When rhombohedral COTe (R3m, rhombohedral) is calculated with rVV10, the ΔEf is -0.19 eV per atom.